Calculated properties

Compound, Space group, Theory, Calculated VBM–CBM gap [eV]
Ag1 Na1 Rb1 Sb1, P2₁/m, HSE06, 1.07